Simulation summary

hexagonal SrCuP (P63/mmc, #194) by rSCAN => density of electronic states g(E) within roughly 0.2 eV on either side of the Fermi level 0.065 states/eV per atom
monoclinic MgSc2HfN4 (P2/m, #10), [100] axis strained uniaxially by +1% by optB88-vdW => density of electronic states g(E) within roughly 0.2 eV on either side of the Fermi level 0.032 states/eV per atom
Hf4ZrCu (P4/mmm) by r2SCAN meta-GGA => density of electronic states g(E) within roughly 0.2 eV on either side of the Fermi level 1.000 states/eV per atom, directionally averaged bare plasma frequency 3.768 eV, in-plane Drude plasma frequency 4.048 eV, ωp ∥ c 3.134 eV, directionally averaged resistivity–mean free path product 12.69 10⁻¹⁶ Ω m², (ρλ)_ab 10.89 10⁻¹⁶ Ω m²
tetragonal MoRu3Ge2 (P4/mmm, #123) by DFT-LDA => density of electronic states g(E) within roughly 0.2 eV on either side of the Fermi level 0.549 states/eV per atom, G_VRH 115.5 GPa, Hill-averaged Young's modulus 305.0 GPa, elastic constant C11 473.5 GPa, elastic constant C12 152.9 GPa, elastic constant C13 218.9 GPa
monoclinic ordered CaHf0.5Zr0.5P2 (P2/m, #10) by MS-PBEl => density of electronic states g(E) within roughly 0.2 eV on either side of the Fermi level 0.109 states/eV per atom
hexagonal LuCuGe (P63mc, #186) by HSE06 hybrid DFT => density of electronic states g(E) within roughly 0.2 eV on either side of the Fermi level 0.093 states/eV per atom, G_VRH 67.89 GPa, Hill-averaged Young's modulus 165.2 GPa, elastic constant C11 202.0 GPa, elastic constant C12 68.10 GPa, elastic constant C13 55.41 GPa
La2CoGa (R3m) by AM05 (remark: doubtful: the average over energy may be far from the value at the Fermi level itself, and can even change the other way) => density of electronic states g(E) within roughly 0.2 eV on either side of the Fermi level 0.927 states/eV per atom
trigonal Au2CrO2 (P-3m1, #164), (0001) in-plane biaxial strain of +1%, no out-of-plane cell relaxation by AM05 (remark: doubtful) => density of electronic states g(E) within roughly 0.2 eV on either side of the Fermi level 0.486 states/eV per atom
monoclinic CoGe2N2S2 (C2/m, #12), at 2 GPa by rVV10 => density of electronic states g(E) within roughly 0.2 eV on either side of the Fermi level 0.412 states/eV per atom
GeSiCSn (P3m1) by PBEsol+SOC => density of electronic states g(E) within roughly 0.2 eV on either side of the Fermi level 0.064 states/eV per atom
trigonal Ga2AlAs3 (P-3m1, #164) by rSCAN => density of electronic states g(E) within roughly 0.2 eV on either side of the Fermi level 0.467 states/eV per atom
orthorhombic Y2Ni2Cu (Immm, #71) by HSE06 hybrid DFT => density of electronic states g(E) within roughly 0.2 eV on either side of the Fermi level 0.414 states/eV per atom, G_VRH 22.32 GPa, Hill-averaged Young's modulus 61.86 GPa, VRH Poisson's ratio 0.386, longitudinal wave speed cL in a polycrystal 4.261 km/s, isotropic aggregate VS 1.839 km/s